With DFT-r2SCAN, we obtain for the (110) surface of Sr3CuRhO6 in C2/c a surface energy of 1.23 J/m². With r²SCAN+rVV10, we obtain for Sc₂Se₂S in C2/m, No. 12 (remark: the crystal is unstable) an energy given off on taking up O2 of 6.72 eV per molecule. Calculations on BeLiKO₂ in C2/c, No. 15 with DFT-HSE06 yield a computed band gap of 7.10 eV. Calculations on Al₄Ir₂Mn in R3̄m, No. 166 with DFT-r2SCAN yield a lead of parallel spins with both orders on one structure of 11.2 meV per magnetic atom, a change of the lead of parallel spins for each 1% more volume of 0.72 meV per magnetic atom, a size of the moments with parallel spins over that in the opposed order of 0.99 and an excess volume of parallel spins over the opposed order of 0.07 %.